PBEsol run on iridium monoboride(001) surface [Pnma, no. 62], 8.1 Å thick film finished: electronic DOS in a window of about ±0.2 eV centered on the Fermi energy = 0.370 states/eV per atom
r2SCAN+rVV10 run on NiCuMg2Ge2 [Ibam, no. 72] finished: electronic DOS in a window of about ±0.4 eV centered on the Fermi energy = 0.429 states/eV per atom
OFR2 run on Cu3Co7 [P3m1, no. 156], Ni_Co center (site 7 of 7), Ni doping level: 14.3% finished: electronic DOS in a window of about ±0.4 eV centered on the Fermi energy = 0.775 states/eV per atom, spin polarisation near the Fermi level = -58.63 %, total magnetization of the cell = 10.58 μB, largest atomic spin magnetic moment = 1.717 μB
BLYP run on In4N2PSb [Amm2, no. 38], As_Sb center, site fraction 1/4 finished: electronic DOS in a window of about ±0.4 eV centered on the Fermi energy = 0.167 states/eV per atom
r2SCAN run on InAl2As3 [Cmc21], neutral As vacancy (next to 3 Al and 1 In), 36-atom cell finished: total magnetization of the cell = 1 μB, largest atomic spin magnetic moment = 0.103 μB
r2SCAN run on YSc2Ni3, (110) film, about 9 Å thick, with Ti for the outermost Sc finished: work function = 3.41 eV
PBEsol run on B2 CdAg(110) surface, 11.7 Å thick film finished: surface formation energy = 0.90 J m-2
HSE06 run on MoPAs(110) surface [C2/m, no. 12], 5.9 Å thick film finished: electronic DOS in a window of about ±0.2 eV centered on the Fermi energy = 0.357 states/eV per atom
mBEEF run on MnCaSb2(100) surface [P4/nmm, no. 129], 6.4 Å thick film (remark: not the ground state; doubtful: it includes the strain energy of another functional's geometry) finished: surface formation energy = 0.89 J m-2
r2SCAN run on CuNi3O [Pm-3m, no. 221], neutral Ni_Cu center, 40-atom supercell (remark: doubtful) finished: total magnetization of the cell = 4.918 μB
r2SCAN+D4+SOC run on Cu3SbS4 [Pmn2_1, no. 31], Te_S center (site 3 of 3), site fraction 1/16 finished: electronic DOS in a window of about ±0.4 eV centered on the Fermi energy = 0.235 states/eV per atom
HSE06 run on Cu7Ag3(101) surface [P4/mmm, no. 123], 11.2 Å thick film finished: calculated energy band gap = 0.00 eV
PBEsol run on SnFe2SrBa2O9 [P-3m1, no. 164] finished: calculated energy band gap = 0.00 eV
r2SCAN run on Pd2LaSb2 [Cmme, no. 67], Hf_La center, site fraction 1/6 finished: lattice parameter a = 6.526 Å, cell length b = 6.555 Å, cell parameter along the c axis = 10.72 Å, average nearest-neighbor distance at the 18-coordinate dopant site = 3.620 Å, per-atom volume change ΔV/V_0 = -0.208 %
PET-OMat-S (machine-learned potential) run on La3Rh2In3 [P-1], neutral Rh vacancy, 32-atom cell, from the pure elements finished: formation energy = 1.37 eV
BEEF-vdW run on RhMoP [Pnma, no. 62], neutral P_Rh center, 24-atom supercell finished: electronic DOS in a window of about ±0.4 eV centered on the Fermi energy = 0.601 states/eV per atom
PBEsol run on cubic spinel zinc gallate, Ni_Zn center, site fraction 1/4 finished: calculated widest gap in the density of states around E_F = 0.475 eV, calculated HOMO-LUMO energy gap ΔE_HL = 0.000 eV
r2SCAN run on In3Sc10Te3 [P-62m, no. 189], neutral V_Sc center (next to 3 In, 2 Sc and 3 Te), 32-atom supercell finished: electronic DOS in a window of about ±0.4 eV centered on the Fermi energy = 0.748 states/eV per atom
PET-OMAD-S (machine-learned potential) run on La8AuZn2 [C2/m] finished: ΔH_f = -0.34 eV/atom
rev-vdW-DF2 run on ordered Sn0.5Ge0.5B2O3F2 [Cm, no. 8] finished: ΔH_f = -2.46 eV/atom
r2SCAN+SOC run on Pt3In2 [P63/mmc], Pb substituting for In (site 2 of 3), 1 in 16 finished: electronic DOS in a window of about ±0.4 eV centered on the Fermi energy = 0.235 states/eV per atom
r2SCAN run on HgZn4S4Se [Imm2], (010) surface, 7.8 Å film finished: calculated lowest direct bandgap = 1.793 eV
MACE-MPA-0 (machine-learned potential) run on Mn3CrHf2 [R-3m, no. 166], Ti_Mn center, site fraction 1/12 finished: ΔE_sub = 0.80 eV
HISS+SOC run on Li2KSb, thin film exposing the (010) face, thickness t ≈ 14 Å (ordered-cell indices), In substitution at the outermost Li sites finished: calculated lowest direct bandgap = 1.629 eV
HSE06 run on TaYGe [P4/nmm, no. 129] finished: electronic DOS in a window of about ±0.4 eV centered on the Fermi energy = 0.618 states/eV per atom
r2SCAN run on BiSnPt2 [P-6m2, no. 187] finished: electronic DOS in a window of about ±0.2 eV centered on the Fermi energy = 0.374 states/eV per atom, average band velocity magnitude at E_F = 9.007 10⁵ m/s
PET-MAD-S 1.6 (machine-learned potential) run on Nb2W8Mo [C2/m] finished: ΔH_f = -0.02 eV/atom
LDA run on In2Cu4TiMg [P4/mmm, no. 123] finished: electronic DOS in a window of about ±0.4 eV centered on the Fermi energy = 0.354 states/eV per atom
r2SCAN run on Ga2AuPt [P-3m1, no. 164], neutral H_i center, 36-atom cell, chemical potentials of the pure elements finished: formation energy = 0.81 eV
HSE06 run on CoCa5O6 [C2/m, no. 12], neutral Ca_i center, 36-atom supercell (remark: doubtful) finished: calculated widest gap in the density of states around E_F = 2.484 eV
MS0 run on TeAsCl [P3m1, no. 156], 2D slab, 2-layer finished: calculated lowest direct bandgap = 0.787 eV
Stillinger-Weber (force field) run on ZnCd5S4Te2 [Pmm2, no. 25] finished: average volume per atom = 26.7 Å³ per atom